tungsten disilicide (WSi₂) (I4/mmm, no. 139), vacancy-mediated Ag diffusion, replacing tungsten, with a tungsten-site vacancy as its partner | r²SCAN (remark: not checked against measurements; an upper bound; activation energies built on it missed their lab check) | in-plane migration barrier, (001) plane: 7.13 eV | upper bound on the migration barrier for three-dimensional diffusion: 8.09 eV | E_saddle,max (solute hops) − E_min (solute–vacancy pair): 3.03 eV
Si vacancy on the Si-terminated C49-TiSi₂(110) surface, top atoms rearranged into the most stable geometry found in the bulk-terminated surface cell | GGA-PBEsol (remark: the same calculation in r2SCAN missed its lab check on pure metals' adatoms; a lower path may exist; this form of the face wouldn't be stable in equilibrium) | migration barrier perpendicular to [001]: 1.00 eV
diffusion of the O vacancy along the (01-12) twin boundary in corundum Al2O3, in the +2 charge state | DD-PBE0 (remark: not checked against measurements; no finite-size charge correction) | migration energy along [2-1-10]: 1.24 eV | migration energy along [01-1-1]: 1.12 eV | minimum migration barrier over directions, relative to the bulk value: -0.78 eV
zirconium monosilicide (ZrSi) (Cmcm, no. 63), point defect Zrᵢ | r²SCAN (remark: this method missed its lab check on diffusion in compounds; its lowest form is Zr on Si's site plus Si interstitial; a lower path may exist) | migration energy along a: 1.43 eV | Q_a (E_f + E_m), stoichiometric crystal at 300 °C: 9.62 eV | activation energy for a-axis migration, measured from the lowest-lying metastable configuration on the path: 0.52 eV | migration barrier along b: 1.57 eV | total diffusion barrier along the b axis including defect formation, at stoichiometry and 300 °C: 9.75 eV | migration barrier along the b axis relative to the lowest metastable state on the path: 0.65 eV
ferroelectric orthorhombic hafnium oxide, Alᵢ diffusion, path: the lowest for long-range travel along one line, charge +1 | r²SCAN (remark: not checked against measurements) | migration barrier E_m: 2.15 eV | slope of migration energy vs. tensile biaxial strain in the (001) plane: -50 meV/% | strain derivative of the migration barrier for uniaxial stress along [100] (tensile strain positive): -11 meV/%
ditantalum nitride (Ta₂N) (P-31m, no. 162), Agᵢ diffusion | PBEsol on r2SCAN geometries (remark: not checked against measurements) | in-plane migration barrier, (001) plane: 1.26 eV | 3D migration barrier: 3.04 eV | formation energy of the highest transition state for Ag migration, referenced to bulk Ag: 8.99 eV
ditungsten nitride (W₂N) (I4₁/amd, no. 141), Alᵢ diffusion | PBEsol on r2SCAN geometries (remark: not checked against measurements; the host's order may not be its lowest; a lower, wholly distorted structure isn't counted) | 3D migration barrier: 1.05 eV | formation energy of the highest transition state for Al migration, referenced to bulk Al: 7.44 eV | energy of the true interstitial relative to the lowest-energy configuration, in which it occupies a host site: 0.07 eV | direct interstitial hopping barrier (no intermediate substitutional configuration): 0.98 eV
B31 nickel monosilicide, V_Ni-mediated Pd_Ni diffusion, path: the lowest for long-range travel | RPBE (remark: not checked against measurements) | migration barrier E_m: 2.33 eV